Formula; Space group; Method; Result; measured
triclinic Na2C2O4(CO3); P-1; DFT-r2SCAN; "D_calc 1.93 g/cm³; atomisation energy per atom 5.33 eV/atom"; -
tetragonal PbSiO4; I4_1/amd; DFT-r2SCAN; "D_calc 7.13 g/cm³; energy above the convex hull of competing phases 131 meV/atom; atomisation energy per atom 5.00 eV/atom"; -
triclinic potassium copper oxide (K8Cu3O8); P-1; DFT-r2SCAN; "D_calc 3.35 g/cm³; energy above the convex hull of competing phases 23 meV/atom; atomisation energy per atom 3.35 eV/atom"; -
tetragonal Cu2S (copper(I) sulfide); P4_32_12; r2SCAN+rVV10; "D_calc 6.14 g/cm³; energy above the convex hull of competing phases 26 meV/atom; atomisation energy per atom 3.98 eV/atom"; "density = 5.93 g/cm³ (tetragonal, quenched high-pressure form, specific gravity); Cu2S (phase not stated): cohesive energy = 3.55 eV per atom (heats of formation)"